DFT results

rev-vdW-DF2 run on atomic H coadsorbed with 1.7 preadsorbed C6H6 per nm² on Mo(110), periodic surface cell of 1.75 square nanometres (remark: this method missed its lab check on clean surfaces; the clean surface's cell may differ in width) finished: change in adsorption energy relative to the clean surface (positive = weaker binding) = -0.01 eV
optB88-vdW//rev-vdW-DF2 run on chd adsorbed on Ru(0001) precovered with 1.9 (EtCp) per nm², 1.59 nm² cell, chd: 1,3-cyclohexadiene (remark: the same calculation in rev-vdW-DF2 missed its lab check on clean surfaces; the clean surface's cell may differ in width) finished: change in adsorption energy relative to the clean surface (positive = weaker binding) = 0.22 eV
r2SCAN+rVV10//rev-vdW-DF2 run on CH3 adsorbed on Al/Ni-terminated NiAl(110) precovered with 2.4 (Cp) per nm², 1.64 nm² cell (remark: the same calculation in rev-vdW-DF2 missed its lab check on clean surfaces; the search may have missed a lower arrangement of the layer; the clean surface's cell may differ in width) finished: change in adsorption energy relative to the clean surface (positive = weaker binding) = 0.17 eV
RPBE//rev-vdW-DF2 run on atomic hydrogen adsorbed on the Rh(211) surface at a cyclopentadienyl precoverage of 2.2 nm⁻², periodic surface cell of 1.78 square nanometres (remark: the same calculation in rev-vdW-DF2 missed its lab check on clean surfaces; the clean surface's cell may differ in width) finished: change in adsorption energy relative to the clean surface (positive = weaker binding) = 0.12 eV
rev-vdW-DF2 run on Al(CH3)2 adsorbed on Al-terminated θ-CuAl2(001) precovered with 2.2 acac per nm², 1.83 nm² cell, acac: acetylacetonate (remark: this method missed its lab check on clean surfaces; the surface itself rearranges; the layer has a lower arrangement that the search missed; the clean surface's cell may differ in width) finished: change in adsorption energy relative to the clean surface (positive = weaker binding) = -0.07 eV
r2SCAN+rVV10//rev-vdW-DF2 run on adsorbed SiH3N(CH3)2 on NiSi(111) (mixed Ni/Si termination, 2.6 Si/nm² preadsorbed), periodic surface cell of 1.16 square nanometres (remark: the same calculation in rev-vdW-DF2 missed its lab check on clean surfaces; an adsorbed state may be short-lived; it may split as it lands) finished: change in adsorption energy relative to the clean surface (positive = weaker binding) = 0.39 eV
r2SCAN+rVV10//rev-vdW-DF2 run on Ir(EtCp)(chd) adsorbed on Ir(211) precovered with 1.6 (EtCp) per nm², 1.82 nm² cell, chd: 1,3-cyclohexadiene (remark: the same calculation in rev-vdW-DF2 missed its lab check on clean surfaces; it binds differently on the clean surface) finished: change in adsorption energy relative to the clean surface (positive = weaker binding) = 2.06 eV